Computed values

(101) scheelite-type yttrium vanadate surface (I41/a, No. 88), thickness t = 4.6 Å
functional: N12
E_vac − E_CBM: 3.40 eV